orthorhombic Cu₃Co₄Ru (Pmmm) was studied in PBEsol, where its atomic volume equals 11.2 A^3/atom.
Within PBEsol+D3(BJ), cubic BiCu₃O₄ (Pm3̄n) is found to have an average DOS within approximately ±0.4 eV of the Fermi level of 0.410 states/eV per atom.
Se substituting for S (site 2 of 4) in Y5S7 (C2/m) (1 in 21) was studied in HSE06, where its average DOS within approximately ±0.4 eV of the Fermi level equals 0.122 states/eV per atom.
tetragonal SnInCo₂La₁₀ (I4/mmm) was studied in PBEsol, where its average DOS within approximately ±0.4 eV of the Fermi level equals 1.179 states/eV per atom.
Within PBEsol, tetragonal AlAgTe₂ (I4̄2d) (remark: doubtful) is found to have an average ε_∞ of 9.123 and a static refractive index n(0) averaged over directions of 3.020.
cubic V(101̄0) surface (Im3̄m) (t_film = 11.1 Å) was studied in TM, where its E_vac − E_F equals 4.03 eV. In the lab, V (Im-3m) shows a work function of 4.11 eV (mean of literature values).
Within rVV10, a cadmium substitutional on indium in tetragonal InHgCl (I4/mmm) (1 of 10 replaced) is found to have a ΔE_sub of 0.68 eV.
Sb substituting for S in Hg2ZnSTe2 (I-4m2) (1 in 5) was studied in LDA (remark: doubtful), where its net spin magnetisation per cell equals 0.468 μB and its largest atomic spin magnetic moment equals 0.132 μB.
A phosphorus substitutional on oxygen (site 1 of 3) in orthorhombic BiAg₂O₃ (Pnn2) (1 of 12 replaced) was studied in HSE06 (remark: doubtful: it includes the strain energy of another functional's geometry), where its ΔE_sub equals 2.61 eV.
Within HISS, Co7Al (Fm-3m) is found to have an average DOS within approximately ±0.4 eV of the Fermi level of 0.263 states/eV per atom, a spin polarisation of the electronic states near the Fermi level of -17.74 % and a largest atomic spin magnetic moment of 1.743 μB.
HgZn3Se4 (Cm) was studied in r2SCAN, where its enthalpy of formation equals -0.68 eV per atom.
Within r2SCAN, tetragonal Al₄NiPt₃ (P4/mmm) is found to have a cell length a of 5.914 Å and a c lattice constant of 3.151 Å.